Q: What does DFT (r2SCAN) give for ruthenium monoaluminide (space group Pm-3m) (sheared along [1-10] on (110), cell otherwise free to relax)?
A: The distance between the Ru-Ru neighbours that the load stretches most (at 0% shear strain) is 2.981 Å, the distance between the Ru-Ru neighbours that the load stretches most (at 1.4% shear strain) is 3.002 Å, the distance between the Ru-Ru neighbours that the load stretches most (at 3.5% shear strain) is 3.035 Å, the distance between the Ru-Ru neighbours that the load stretches most (at 7% shear strain) is 3.092 Å, the distance between the Ru-Ru neighbours that the load stretches most (at 10.5% shear strain) is 3.153 Å and the distance between the Ru-Ru neighbours that the load stretches most (at 14% shear strain) is 3.218 Å.

Q: What does HISS give for Ni incorporated on the Si sublattice in zinc-blende Si0.5Ge0.5 (ordered compound, not a random alloy, M_tot(q = +1) = 1 μB, M_tot(q = 0) = 2 μB) (remark: the same atoms are lower as another defect; the spin is unsure; this method missed its lab check)?
A: The transition level above valence band (+1/0) is 0.07 eV and the transition level below conduction band (+1/0) is 1.28 eV.

Task: estimate the DFT (r2SCAN) result for the (42-61) twin interface in Ru (hcp) (remark: this method missed its lab check).
Answer: grain boundary energy 2.023 J/m² and excess volume per area 0.30 Å

Task: estimate the HSE06 (partly with r2SCAN force constants) + T-matrix and Boltzmann transport result for Fe incorporated on the In sublattice in IGZO (space group R3m) (ordered structure, charge state +2, 3 unpaired electrons, phonon-carrier scattering neglected, defect concentration 1×10²⁰ cm⁻³, T = 300 K, RTA) (remark: the same calculation in r2SCAN missed its lab check on dopants that give free carriers; the defect's scattering is probably a little low; leaves out scattering by the defect's spin or reorientation; the change in the bonds probably reaches beyond the atoms calculated; the real, disordered material conducts heat much less well).
Answer: phonon frequency (below which 50% of the heat is carried) 1.5 THz and phonon mean free path (below which 50% of the heat is carried) 240 nm

Task: estimate the scalar-relativistic ωB97M-V result for an isolated F⁰–La⁰ atom pair (lowest state found, E(AB) − E(A) − E(B)) (remark: not checked against measurements).
Answer: interaction energy (0.6 Å apart) 548.2 eV, interaction energy (0.7 Å apart) 334.8 eV, interaction energy (0.8 Å apart) 199.4 eV, interaction energy (0.9 Å apart) 116.1 eV, interaction energy (1 Å apart) 66.72 eV and interaction energy (1.1 Å apart) 37.70 eV

Task: estimate the HSE06 on r2SCAN+rVV10 geometries result for a free-standing (010) film of 6 cation layers cut from monoclinic (P21/c) ZrO2 (with 2 × (O replaced by 2 F) on each face per 27 Å² cell) (remark: not checked against measurements).
Answer: surface energy (mean of both faces, relative to the crystal and free HF and H2O at 0 K) -1.09 J/m², energy relative to the bulk monoclinic (P21/c) phase and free HF and H2O at 0 K -305.1 meV per cation, energy change from the bare film (per O replaced by 2 F, taking up HF and giving off H2O, negative if favorable) -1.999 eV, magnitude of the difference between its faces' vacuum levels 0.00 eV and change in ionisation energy from the bare film (from the bulk band edge, mean of both faces) 1.04 eV

Task: estimate the ωB97M-V//ωB97X-D3(BJ) result for the gas-phase reaction B(SiH3)2⁻ → B(SiH3)⁻ + SiH3 (remark: not checked against measurements).
Answer: dissociation energy at 0 K 4.02 eV

Q: What does HISS give for H-decorated O vacancy near the interface of amorphous HfO2 on amorphous InGaZnO4 (in the amorphous HfO2, 1.1 Å away from interface 1) (remark: one site in one model; one charge is only metastable; the passivant doesn't stay bonded at the defect; a nearby site is lower; a lower state of another sort isn't counted; includes a wider rearrangement of the stack; its depth differs with its charge; the same calculation in HSE06 missed its lab check)?
A: The transition level above valence band of amorphous InGaZnO4 (+3/+2) is 6.16 eV.